Computed values

formula & symmetry & system & functional & remark & result \\
\hline
ZrGe3Si2N8 & C2 & +3% (001) biaxial strain & DFT-PBEsol & - & mean in-plane normal stress in the tension-positive convention 9.638 GPa \\
manganese chloride & R-3m & at the lattice parameters of NiCl2 & rev-vdW-DF2 & without LO-TO splitting & highest Γ-point phonon frequency 289 cm⁻¹ \\